DFT results

According to r2SCAN on HSE06 geometries, a complex of a tantalum dopant on a hafnium site and interstitial nitrogen in monoclinic hafnia (charge -3, spin 1/2, about C1 symmetry, nucleus: Hf with 7 O at 2.04 to 2.65 Å and 1 N at 2.14 Å, 3.02 Å from the atom with the most spin) has a Voronoi atomic spin population ρ of 0.045 electrons.
At the DD-PBE0 on HSE06 geometries level, interstitial gold in 4H-silicon carbide (4H polytype, charge 0, spin 1/2, about C1 symmetry, nucleus: Au with 3 C at 1.98 to 2.41 Å and 4 Si at 2.15 to 2.58 Å, part of the defect, 2.15 Å from the atom with the most spin) (remark: this charge is never the stable one) shows a Voronoi atomic spin population ρ of 0.006 electrons.